Calculated properties

[r2SCAN with HSE06 band edges] crystalline AlRu on amorphous ZrO2 with 2 O/nm² between them (remark: a learned potential made the glass; doubtful): p-SBH = 3.807 eV
[r2SCAN with HSE06 band edges] CaHf on amorphous HfO2 (remark: a learned potential made the glass; doubtful): p-SBH = 4.613 eV
[r2SCAN with HSE06 band edges] crystalline HfAlN2 on amorphous ZrO2 (remark: a learned potential made the glass; doubtful): p-SBH = 4.371 eV
[r2SCAN+rVV10 with HSE06 band edges] film of CsCl-type TbZn (110) on rhombohedral Bi₂Se₃ (0001) (remark: this method failed a lab check: a barrier's change between two metals on one substrate; 4f levels left out): p-SBH = 1.21 eV
[r2SCAN with HSE06 band edges] CrHf on amorphous HfSiO₄ (remark: a learned potential made the glass; doubtful): p-SBH = 4.853 eV
[r2SCAN with HSE06 band edges] Ni₃Re on amorphous SiO₂ (remark: a learned potential made the glass; doubtful): p-SBH = 4.839 eV
[r2SCAN with HSE06 band edges] crystalline Sc₃Hf on amorphous HfO₂, with 7 O/nm² at the interface (remark: a learned potential made the glass; doubtful): p-SBH = 4.558 eV
[r2SCAN with HSE06 band edges] Al₃Os on amorphous ZrO₂ (remark: a learned potential made the glass; doubtful): p-SBH = 4.206 eV